DFT results

r2SCAN+rVV10 gives a-Sn0.29In0.28Al0.25Zn0.18O1.55 (remark: a learned potential made the glass) a minimum thermal conductivity at 300 K (Cahill-Pohl model) of 1.0 W/(m·K), a glass-limit thermal conductivity from Cahill's formula for T ≫ Θ_D of 1.2 W/(m·K), a longitudinal acoustic velocity of 5.62 km/s and a shear sound velocity of 2.79 km/s.

r2SCAN+rVV10 predicts that a-Hf0.57Al0.31Si0.06Ti0.06O1.84 (remark: a learned potential made the glass) has a minimum thermal conductivity at 300 K (Cahill-Pohl model) of 1.0 W/(m·K), a glass-limit thermal conductivity from Cahill's formula for T ≫ Θ_D of 1.2 W/(m·K), a longitudinal acoustic velocity of 5.29 km/s and a shear sound velocity of 2.85 km/s.

r2SCAN+rVV10 predicts that a-O-Hf-Si (16.7 at.% Hf and 16.7 at.% Si, balance O) (remark: a learned potential made the glass) has a minimum thermal conductivity at 300 K (Cahill-Pohl model) of 0.85 W/(m·K), a glass-limit thermal conductivity from Cahill's formula for T ≫ Θ_D of 0.93 W/(m·K), a longitudinal acoustic velocity of 4.54 km/s and a shear sound velocity of 2.54 km/s.

r2SCAN+rVV10 predicts that amorphous Si92B8 oxynitride with 92% N (remark: a learned potential made the glass) has a minimum thermal conductivity at 300 K (Cahill-Pohl model) of 1.6 W/(m·K), a glass-limit thermal conductivity from Cahill's formula for T ≫ Θ_D of 2.4 W/(m·K), a longitudinal acoustic velocity of 9.95 km/s and a shear sound velocity of 5.76 km/s.

r2SCAN+rVV10 predicts that a-Al0.78La0.12Sr0.1O1.45 (remark: a learned potential made the glass) has a minimum thermal conductivity at 300 K (Cahill-Pohl model) of 1.2 W/(m·K), a glass-limit thermal conductivity from Cahill's formula for T ≫ Θ_D of 1.4 W/(m·K), a longitudinal acoustic velocity of 6.43 km/s and a shear sound velocity of 3.45 km/s.

r2SCAN+rVV10 gives amorphous silicon calcium oxynitride (Ca/(Si+Ca) = 0.29, N/(N+O) = 0.66) (remark: a learned potential made the glass) a minimum thermal conductivity at 300 K (Cahill-Pohl model) of 1.3 W/(m·K), a glass-limit thermal conductivity from Cahill's formula for T ≫ Θ_D of 1.7 W/(m·K), a longitudinal acoustic velocity of 7.65 km/s and a shear sound velocity of 4.35 km/s.

r2SCAN+rVV10 gives a-B-Si-N (24 at.% Si and 21 at.% N, balance B, density 2.446 g/cm³) (remark: a learned potential made the glass; the alloy has partly unmixed) a minimum thermal conductivity at 300 K (Cahill-Pohl model) of 1.6 W/(m·K), a glass-limit thermal conductivity from Cahill's formula for T ≫ Θ_D of 2.5 W/(m·K), a longitudinal acoustic velocity of 9.98 km/s and a shear sound velocity of 5.89 km/s.

r2SCAN+rVV10 predicts that a-La0.7Al0.15Zr0.1Hf0.05O1.57 (remark: a learned potential made the glass) has a minimum thermal conductivity at 300 K (Cahill-Pohl model) of 0.77 W/(m·K), a glass-limit thermal conductivity from Cahill's formula for T ≫ Θ_D of 0.84 W/(m·K), a longitudinal acoustic velocity of 4.61 km/s and a shear sound velocity of 2.36 km/s.

r2SCAN+rVV10 predicts that a-Sb-S (50 at.% S, balance Sb) (remark: a learned potential made the glass; its conductivities tend to be high) has a minimum thermal conductivity at 300 K (Cahill-Pohl model) of 0.31 W/(m·K), a glass-limit thermal conductivity from Cahill's formula for T ≫ Θ_D of 0.31 W/(m·K), a longitudinal acoustic velocity of 2.50 km/s and a shear sound velocity of 1.37 km/s.

r2SCAN+rVV10 predicts that amorphous Al68Mg32 oxynitride with 17% N (remark: a learned potential made the glass) has a minimum thermal conductivity at 300 K (Cahill-Pohl model) of 1.4 W/(m·K), a glass-limit thermal conductivity from Cahill's formula for T ≫ Θ_D of 1.8 W/(m·K), a longitudinal acoustic velocity of 7.90 km/s and a shear sound velocity of 4.38 km/s.

r2SCAN+rVV10 predicts that a-Ti0.56Zr0.44O2 (remark: a learned potential made the glass) has a minimum thermal conductivity at 300 K (Cahill-Pohl model) of 1.2 W/(m·K), a glass-limit thermal conductivity from Cahill's formula for T ≫ Θ_D of 1.5 W/(m·K), a longitudinal acoustic velocity of 6.64 km/s and a shear sound velocity of 3.39 km/s.

r2SCAN+rVV10 predicts that a-Te0.44Se0.32Sb0.24 (remark: a learned potential made the glass; its conductivities tend to be high) has a minimum thermal conductivity at 300 K (Cahill-Pohl model) of 0.24 W/(m·K), a glass-limit thermal conductivity from Cahill's formula for T ≫ Θ_D of 0.24 W/(m·K), a longitudinal acoustic velocity of 2.19 km/s and a shear sound velocity of 1.18 km/s.

r2SCAN+rVV10 predicts that a-Ta0.63Hf0.37O2.31 (remark: a learned potential made the glass) has a minimum thermal conductivity at 300 K (Cahill-Pohl model) of 0.78 W/(m·K), a glass-limit thermal conductivity from Cahill's formula for T ≫ Θ_D of 0.85 W/(m·K), a longitudinal acoustic velocity of 4.13 km/s and a shear sound velocity of 2.22 km/s.

r2SCAN+rVV10 predicts that amorphous Si70Al22Zr8 oxynitride with 44% N (remark: a learned potential made the glass) has a minimum thermal conductivity at 300 K (Cahill-Pohl model) of 1.4 W/(m·K), a glass-limit thermal conductivity from Cahill's formula for T ≫ Θ_D of 1.8 W/(m·K), a longitudinal acoustic velocity of 7.85 km/s and a shear sound velocity of 4.36 km/s.

r2SCAN+rVV10 gives amorphous Ge26Se52Te22 (remark: a learned potential made the glass; its conductivities tend to be high) a minimum thermal conductivity at 300 K (Cahill-Pohl model) of 0.23 W/(m·K), a glass-limit thermal conductivity from Cahill's formula for T ≫ Θ_D of 0.23 W/(m·K), a longitudinal acoustic velocity of 2.06 km/s and a shear sound velocity of 1.11 km/s.

r2SCAN+rVV10 predicts that amorphous Zr39Te61 oxide (remark: a learned potential made the glass) has a minimum thermal conductivity at 300 K (Cahill-Pohl model) of 0.66 W/(m·K), a glass-limit thermal conductivity from Cahill's formula for T ≫ Θ_D of 0.70 W/(m·K), a longitudinal acoustic velocity of 3.66 km/s and a shear sound velocity of 2.04 km/s.

r2SCAN+rVV10 predicts that amorphous zirconium lanthanum oxynitride (La/(Zr+La) = 0.15, N/(N+O) = 0.3) (remark: a learned potential made the glass) has a minimum thermal conductivity at 300 K (Cahill-Pohl model) of 0.98 W/(m·K), a glass-limit thermal conductivity from Cahill's formula for T ≫ Θ_D of 1.1 W/(m·K), a longitudinal acoustic velocity of 5.66 km/s and a shear sound velocity of 2.94 km/s.

r2SCAN+rVV10 predicts that amorphous silicon calcium oxynitride (Ca/(Si+Ca) = 0.17, N/(N+O) = 0.05) (remark: a learned potential made the glass) has a minimum thermal conductivity at 300 K (Cahill-Pohl model) of 1.1 W/(m·K), a glass-limit thermal conductivity from Cahill's formula for T ≫ Θ_D of 1.2 W/(m·K), a longitudinal acoustic velocity of 5.96 km/s and a shear sound velocity of 3.45 km/s.

r2SCAN+rVV10 predicts that a-Se0.77In0.15Te0.08 (remark: a learned potential made the glass; its conductivities tend to be high) has a minimum thermal conductivity at 300 K (Cahill-Pohl model) of 0.27 W/(m·K), a glass-limit thermal conductivity from Cahill's formula for T ≫ Θ_D of 0.27 W/(m·K), a longitudinal acoustic velocity of 2.27 km/s and a shear sound velocity of 1.21 km/s.

r2SCAN+rVV10 predicts that a-Ge0.33Ti0.27Si0.24Ta0.16O2.08 (remark: a learned potential made the glass) has a minimum thermal conductivity at 300 K (Cahill-Pohl model) of 0.76 W/(m·K), a glass-limit thermal conductivity from Cahill's formula for T ≫ Θ_D of 0.81 W/(m·K), a longitudinal acoustic velocity of 3.97 km/s and a shear sound velocity of 2.40 km/s.

r2SCAN+rVV10 predicts that amorphous silicon-hydrogen (58 at.% Si and 42 at.% H, density 1.776 g/cm³) (remark: a learned potential made the glass) has a minimum thermal conductivity at 300 K (Cahill-Pohl model) of 0.96 W/(m·K), a glass-limit thermal conductivity from Cahill's formula for T ≫ Θ_D of 1.1 W/(m·K), a longitudinal acoustic velocity of 5.73 km/s and a shear sound velocity of 3.25 km/s.

r2SCAN+rVV10 predicts that amorphous Al39Si35Ba26 oxide (remark: a learned potential made the glass) has a minimum thermal conductivity at 300 K (Cahill-Pohl model) of 0.85 W/(m·K), a glass-limit thermal conductivity from Cahill's formula for T ≫ Θ_D of 0.94 W/(m·K), a longitudinal acoustic velocity of 4.88 km/s and a shear sound velocity of 2.68 km/s.

r2SCAN+rVV10 gives amorphous Sn29Al25In24Ga22 oxide (remark: a learned potential made the glass) a minimum thermal conductivity at 300 K (Cahill-Pohl model) of 1.1 W/(m·K), a glass-limit thermal conductivity from Cahill's formula for T ≫ Θ_D of 1.3 W/(m·K), a longitudinal acoustic velocity of 5.85 km/s and a shear sound velocity of 3.00 km/s.

r2SCAN+rVV10 predicts that amorphous silicon calcium oxynitride (Ca/(Si+Ca) = 0.43, N/(N+O) = 0.31) (remark: a learned potential made the glass) has a minimum thermal conductivity at 300 K (Cahill-Pohl model) of 1.1 W/(m·K), a glass-limit thermal conductivity from Cahill's formula for T ≫ Θ_D of 1.4 W/(m·K), a longitudinal acoustic velocity of 6.63 km/s and a shear sound velocity of 3.61 km/s.

r2SCAN+rVV10 gives a-Si0.39S0.36Ge0.25 (remark: a learned potential made the glass; its conductivities tend to be high) a minimum thermal conductivity at 300 K (Cahill-Pohl model) of 0.68 W/(m·K), a glass-limit thermal conductivity from Cahill's formula for T ≫ Θ_D of 0.74 W/(m·K), a longitudinal acoustic velocity of 4.87 km/s and a shear sound velocity of 2.85 km/s.

r2SCAN+rVV10 gives a-Se0.51As0.4In0.09 (remark: a learned potential made the glass; its conductivities tend to be high) a minimum thermal conductivity at 300 K (Cahill-Pohl model) of 0.30 W/(m·K), a glass-limit thermal conductivity from Cahill's formula for T ≫ Θ_D of 0.31 W/(m·K), a longitudinal acoustic velocity of 2.45 km/s and a shear sound velocity of 1.32 km/s.

r2SCAN+rVV10 predicts that a-La0.53Ti0.33Si0.14O1.73 (remark: a learned potential made the glass) has a minimum thermal conductivity at 300 K (Cahill-Pohl model) of 0.84 W/(m·K), a glass-limit thermal conductivity from Cahill's formula for T ≫ Θ_D of 0.93 W/(m·K), a longitudinal acoustic velocity of 4.92 km/s and a shear sound velocity of 2.45 km/s.

r2SCAN+rVV10 predicts that a-Ge0.4Se0.38Te0.22 (remark: a learned potential made the glass; its conductivities tend to be high) has a minimum thermal conductivity at 300 K (Cahill-Pohl model) of 0.29 W/(m·K), a glass-limit thermal conductivity from Cahill's formula for T ≫ Θ_D of 0.29 W/(m·K), a longitudinal acoustic velocity of 2.41 km/s and a shear sound velocity of 1.32 km/s.

r2SCAN+rVV10 gives a-Si0.74B0.14Al0.12O1.87 (remark: a learned potential made the glass) a minimum thermal conductivity at 300 K (Cahill-Pohl model) of 1.0 W/(m·K), a glass-limit thermal conductivity from Cahill's formula for T ≫ Θ_D of 1.2 W/(m·K), a longitudinal acoustic velocity of 5.79 km/s and a shear sound velocity of 3.43 km/s.

r2SCAN+rVV10 gives amorphous Si50Mg27Al23 oxide (remark: a learned potential made the glass) a minimum thermal conductivity at 300 K (Cahill-Pohl model) of 1.2 W/(m·K), a glass-limit thermal conductivity from Cahill's formula for T ≫ Θ_D of 1.4 W/(m·K), a longitudinal acoustic velocity of 6.57 km/s and a shear sound velocity of 3.70 km/s.

r2SCAN+rVV10 gives a-In2O3-SnO2-ZnO (molar ratio 69.1:14.1:16.7) (remark: a learned potential made the glass) a minimum thermal conductivity at 300 K (Cahill-Pohl model) of 0.89 W/(m·K), a glass-limit thermal conductivity from Cahill's formula for T ≫ Θ_D of 0.99 W/(m·K), a longitudinal acoustic velocity of 4.97 km/s and a shear sound velocity of 2.48 km/s.

r2SCAN+rVV10 gives amorphous aluminum silicon oxynitride (Si/(Al+Si) = 0.45, N/(N+O) = 0.06) (remark: a learned potential made the glass) a minimum thermal conductivity at 300 K (Cahill-Pohl model) of 1.2 W/(m·K), a glass-limit thermal conductivity from Cahill's formula for T ≫ Θ_D of 1.5 W/(m·K), a longitudinal acoustic velocity of 6.94 km/s and a shear sound velocity of 3.89 km/s.